Simulation summary

| Formula | Case | Method | Remark | Result |
|---|---|---|---|---|
| single aluminum atom substituted into the ruthenium lattice 4.2 Å beneath the (0001) face | - | rev-vdW-DF2 | - | height of the aluminum atom over the uppermost atoms of the pristine surface -4.21 angstrom; Al offset from the lattice site 0.02 angstrom; distance from the aluminum atom to its nearest ruthenium neighbor 2.67 angstrom; atoms-in-molecules (AIM) charge of aluminum 1.80 e; max. host atom displacement 0.04 angstrom |
| Si-terminated ZrSi₂(021) slab with Al substituted at one Si site 5.6 Å below the surface | axes c < a < b | rev-vdW-DF2 | - | height of the aluminum atom over the uppermost atoms of the pristine surface -5.67 angstrom; Al offset from the lattice site 0.22 angstrom; distance from the aluminum atom to its nearest silicon neighbor 2.49 angstrom; distance from the aluminum atom to its nearest zirconium neighbor 2.74 angstrom; atoms-in-molecules (AIM) charge of aluminum 0.43 e; max. host atom displacement 0.13 angstrom |
| Al substituting for one Si atom in the top layer of the Ni/Si-terminated NiSi(010) surface | shortest axis b, longest axis c | rev-vdW-DF2 | - | height of the aluminum atom over the uppermost atoms of the pristine surface 0.12 angstrom; Al offset from the lattice site 0.19 angstrom; distance from the aluminum atom to its nearest nickel neighbor 2.41 angstrom; distance from the aluminum atom to its nearest silicon neighbor 2.70 angstrom; atoms-in-molecules (AIM) charge of aluminum 1.22 e; max. host atom displacement 0.09 angstrom |
| Al in place of one Mo atom 0.1 Å below the Mo/Si-terminated tetragonal MoSi2(110) surface | - | rev-vdW-DF2 | - | height of the aluminum atom over the uppermost atoms of the pristine surface -0.10 angstrom; Al offset from the lattice site 0.00 angstrom; distance from the aluminum atom to its nearest silicon neighbor 2.61 angstrom; distance from the aluminum atom to its nearest molybdenum neighbor 3.12 angstrom; atoms-in-molecules (AIM) charge of aluminum 1.43 e; max. host atom displacement 0.10 angstrom |
| single aluminum atom substituted into the molybdenum lattice 2.5 Å beneath the (111) face | - | rev-vdW-DF2 | - | height of the aluminum atom over the uppermost atoms of the pristine surface -2.51 angstrom; Al offset from the lattice site 0.06 angstrom; distance from the aluminum atom to its nearest molybdenum neighbor 2.59 angstrom; atoms-in-molecules (AIM) charge of aluminum 1.17 e; max. host atom displacement 0.08 angstrom |
| Si/Ti-terminated TiSi(210) with one Si atom 5.0 Å below the surface replaced by Al | axes b < c < a | rev-vdW-DF2 | - | height of the aluminum atom over the uppermost atoms of the pristine surface -4.96 angstrom; Al offset from the lattice site 0.06 angstrom; distance from the aluminum atom to its nearest silicon neighbor 2.42 angstrom; distance from the aluminum atom to its nearest titanium neighbor 2.59 angstrom; atoms-in-molecules (AIM) charge of aluminum 0.25 e; max. host atom displacement 0.09 angstrom |
| single Al-for-Cu substitution in the uppermost atomic plane of Cu(111) | - | rev-vdW-DF2 | - | height of the aluminum atom over the uppermost atoms of the pristine surface 0.16 angstrom; Al offset from the lattice site 0.17 angstrom; distance from the aluminum atom to its nearest copper neighbor 2.55 angstrom; atoms-in-molecules (AIM) charge of aluminum 1.19 e; max. host atom displacement 0.02 angstrom |
| Al in place of one N atom 2.4 Å below the N-terminated ε-TaN(10-11) surface | - | rev-vdW-DF2 | metastable, as a structure with a displaced host atom lies lower | height of the aluminum atom over the uppermost atoms of the pristine surface -1.98 angstrom; Al offset from the lattice site 0.52 angstrom; distance from the aluminum atom to its nearest nitrogen neighbor 2.02 angstrom; distance from the aluminum atom to its nearest tantalum neighbor 2.36 angstrom; atoms-in-molecules (AIM) charge of aluminum 1.40 e; max. host atom displacement 0.66 angstrom |
| substitutional Al at the Si site 2.1 Å below the Sc-terminated ScSi(010) surface | axes c < a < b | rev-vdW-DF2 | run without spin, though it may be magnetic | height of the aluminum atom over the uppermost atoms of the pristine surface -2.06 angstrom; Al offset from the lattice site 0.02 angstrom; distance from the aluminum atom to its nearest silicon neighbor 2.51 angstrom; distance from the aluminum atom to its nearest scandium neighbor 2.81 angstrom; atoms-in-molecules (AIM) charge of aluminum -0.34 e; max. host atom displacement 0.06 angstrom |
| Co/Si-terminated CoSi(100) with one Co atom 0.1 Å below the surface replaced by Al | - | rev-vdW-DF2 | - | height of the aluminum atom over the uppermost atoms of the pristine surface 0.29 angstrom; Al offset from the lattice site 0.38 angstrom; distance from the aluminum atom to its nearest silicon neighbor 2.44 angstrom; distance from the aluminum atom to its nearest cobalt neighbor 2.59 angstrom; atoms-in-molecules (AIM) charge of aluminum 1.41 e; max. host atom displacement 0.21 angstrom |